| crystal | system | method | Wiberg bond order from Zr to ammonia | lowest Wiberg bond order from Zr to hydroxide | highest Wiberg bond order from Zr to hydroxide | Wiberg bond order from Zr to water |
|---|---|---|---|---|---|---|
| [Zr(NH<sub>3</sub>)(OH)<sub>4</sub>(H<sub>2</sub>O)](aq) | distorted octahedral, singlet | ωB97M-V/SMD//B3LYP-D4 with no outer waters | 0.30 | 0.78 | 0.81 | 0.26 |